tetragonal ordered Mg0.5Hg0.5Si0.5Ge0.5As2 (I-4) | HSE06 hybrid DFT | theoretical band gap 1.06 eV
trigonal LuSc3O6 (P3m1) | DD-RSH-CAM | theoretical band gap 6.69 eV
trigonal MoAl2Sr2BaO9 (P-3m1) | HSE06 hybrid DFT | theoretical band gap 2.67 eV
trigonal Hg3SSe2 (P3m1) | Stillinger-Weber (force field) (remark: without LO-TO splitting) | highest zone-center phonon 338 cm⁻¹
Nb2MnRu (Fm-3m) | HSE06 hybrid DFT (remark: without LO-TO splitting) | highest zone-center phonon 250 cm⁻¹
KNaLi2Be4P4 (C2/m) | LC-ωPBE | bulk modulus 59 GPa
rhombohedral SbP3 (R32), on the lattice of AsP3 | MN15-L | density of states within about 0.2 eV of the Fermi level 0.376 states/eV per atom | mean Fermi velocity 4.154 10⁵ m/s
monoclinic ordered Sc0.375In0.375Ga0.25N (P2/m) | r²SCAN+D3(BJ)+SOC | formation energy -0.85 eV per atom
rhombohedral ZnAuNiSr (R3m) | DFT (PBEsol) | formation energy -0.34 eV per atom
orthorhombic CaO2 (Cmcm) | HSE06 hybrid DFT | theoretical smallest direct gap 4.963 eV
Au4Al3 (I4/mmm) | DFT (PBEsol) | lowest optical phonon at the zone centre (negative if imaginary) 40.67 cm⁻¹
tetragonal Hf2CuP3 (P-4m2) | HSE06 hybrid DFT | lowest optical phonon at the zone centre (negative if imaginary) 56.72 cm⁻¹
delta-SnAu (P63/mmc) | AM05 | resistivity times mean free path, ρλ (in the basal plane) 10.42 10⁻¹⁶ Ω m² | resistivity times mean free path, ρλ (along c) 11.98 10⁻¹⁶ Ω m²
monoclinic ZnCa2O2Br2 (C2/m) | HSE06 hybrid DFT | electron effective mass 0.36 electron masses
monoclinic Mo2HfO8 (C2/c) | r2SCAN meta-GGA | static dielectric constant 12.7
NaMoIn2F6 (Fm-3m) | evGW0@r²SCAN | theoretical band gap 3.42 eV